First-principles data

monoclinic ordered SnSe₀.₅S₀.₅ [Pm, #6] by RPA@r²SCAN => energy of mixing from SnS and SnSe in the P21/m structure 9.535 meV/atom